Crystal	Space group	Method	Volume per atom [Å³/atom]
K₂BiSbO₆	R3, #146	DFT-LDA	15.8
WMoN	I4₁md, #109	DFT (PBE)	12.2